Computed values

Compound; Case; Theory; Remark; Effective coordination number (ECN) in cation layer 7, counting from the face with higher E_vac; Effective coordination number (ECN) in cation layer 8, counting from the face with higher E_vac
free-standing (112) slab of tetragonal (P42/nmc) Hf0.5Zr0.5O2 with 8 cation layers; indexed on a 3.6 × 3.6 × 5.2 Å cell, Hf and Zr in alternate planes, with 1 × (O replaced by 2 F) on each face per 37 Å² cell; r2SCAN+rVV10; "not checked against measurements; it may have no barrier to the lower form; only metastable"; 6.1; 5.6